{"formula": "diindium sulfide", "sg": "R-3m", "case": "Pb at the In position (3-fold site), substitution level 1/16", "xc": "r2SCAN+SOC", "substitution energy E_sub [eV]": 0.52}
{"formula": "ScV4Al8", "sg": "I4/mmm", "case": "Si at the Al position (10-fold site), substitution level 1/16", "xc": "r2SCAN+SOC", "substitution energy E_sub [eV]": -0.38}